HSE06 run on complex of added oxygen and a trivalent carbon center (back-bonded to three Si) near the interface in SiO2-covered polar-face 4H-SiC, 0.9 Å into the 4H-SiC from interface 2, the C face, (000-1), of 4H-SiC against SiO2 (remark: one site in one model; a lower structure may be missing; the passivant also bonds to other atoms; this method missed its lab check) finished: (0/-1) charge transition level above the VBM of 4H-SiC = 1.87 eV